amorphous SiO₂ with a methylated surface, used as a model of SiOCH, having 2.8 Si-CH₃ and 1.4 OH per square nanometer, reaction O-H* + Ru(PhEt)(Et-chd) → O-Ru(PhEt)(Et-chd·H)* (Ru(PhEt)(Et-chd) = (1-ethyl-1,4-cyclohexadiene)(ethylbenzene)ruthenium) at a full inhibitor layer of acetic acid (bound by AcOH + OH* → C2H3O2* + H2O; 0.7 per nm²), A = 1.45 nm², P = 10 Pa by transition-state theory on ωB97M-V//r²SCAN+rVV10 (remark: not checked against measurements; crowded by its periodic images; one patch of a glass that a learned potential made; the product can fall back, so it assumes a further step that takes 1 s; the slab may have a lower form; with estimated vibrations) -> log10 of the net rate per site in s⁻¹, ignoring competing reactions (150 °C) -18.5, log10 of the net rate per site in s⁻¹, ignoring competing reactions (250 °C) -18.0, log10 of the net rate per site in s⁻¹, ignoring competing reactions (350 °C) -17.7